Computed values

When orthorhombic Ag3La2Ni (space group Pmm2) is calculated with DFT-r2SCAN, the real part of the dielectric function at 633 nm is -5.1 and the dielectric loss factor ε″ at 633 nm wavelength is 13.

When BiSc5Te4 (space group Immm) is calculated with r2SCAN+rVV10, the real part of the dielectric function at 633 nm is 3.3 and the dielectric loss factor ε″ at 633 nm wavelength is 5.9.